Calculated properties

indium gallium zinc oxide (P2/m, monoclinic), Zn-site Li paired with a missing O atom, with its cations ordered, in its lowest form at each charge | HSE06 (remark: not checked against measurements) | relaxation volume ΔV_rel of the -1 charge state, Fermi energy at the valence band edge -3.7 Å³ | V_rel (q = -1, EF = CBM) -7.4 Å³ | sensitivity of the defect formation energy to biaxial tensile strain in the (001) plane, charge state -1, electron chemical potential at the VBM -5 meV/% | linear coefficient of E_f(ε) for uniaxial stress in the [100] direction, ε > 0 in tension, charge state -1, εF at the VBM 16 meV/%
(2×1) Si(001) with H termination everywhere else, band of the rock of SiH2 bonded to C and Cl (mixed with the antisymmetric Si-C stretch of C bonded to four Si; skeletal bend at Si bonded to C, Cl and two Si; one mode per cell) at the reacting site after the step SiH2Cl2(g) → SiH2Cl* + Cl* (at the two atoms of one dimer (bare Si and bare C)), 2.4 nm² cell | rev-vdW-DF2 (remark: the product may have lower forms) | harmonic vibrational frequency 617 cm⁻¹